{"formula": "bare W(110) surface", "case": "pinacolborane adsorbed, 1.13 nm² cell", "xc": "r²SCAN+rVV10", "nearest-neighbor distance from the molecule's B to surface W [angstrom]": 2.29, "nearest-neighbor distance from the molecule's H to surface W [angstrom]": 1.81, "nearest-neighbor distance from the molecule's O to surface W [angstrom]": 2.24, "relative lengthening of the molecule's most elongated B-H bond upon adsorption [%]": 18, "net charge of the adsorbed molecule by Bader charge analysis [e]": -0.73}